Simulation summary

Zn on C's site in C (Fd-3m) (charge +1, spin 3/2, about Td symmetry) was studied in PBEsol on HSE06 geometries (remark: such values missed their lab check; not corrected for spin contamination; values under 150 MHz may be the supercell's), where its spin-spin contribution to the zero-field splitting D equals 0.00 MHz and its magnitude of the transverse zero-field splitting from dipolar spin-spin coupling alone equals 0.00 MHz.